Q: What does DFT-PBEsol give for the (11-20) surface of Cd<sub>4</sub>ZnS<sub>5</sub> (space group R3m) (6.1 Å film)?
A: The γ<sub>surf</sub> is 0.45 J m-2.

Task: estimate the hybrid DFT (HSE06) result for the point defect Sb<sub>Ge</sub> (10-fold site) in HfTi<sub>3</sub>Ge<sub>2</sub>Si<sub>6</sub> (space group C2) (1 in 6).
Answer: density of states within about 0.4 eV of the Fermi energy 0.259 states/eV per atom